First-principles data

H in an interstitial position (H_i) in SSe3Sr4 [R-3m] (at the chemical potential limit most favorable to the defect) was studied in r2SCAN+rVV10 with HSE06 band edges, where its formation energy with the Fermi level at midgap equals 1.80 eV. Within r2SCAN+rVV10 with HSE06 band edges, a Mg-on-Cu substitution (Mg_Cu) in Al2Cu2STe3 [C2] (at the chemical potential limit most favorable to the defect) is found to have a formation energy with the Fermi level at midgap of 1.20 eV.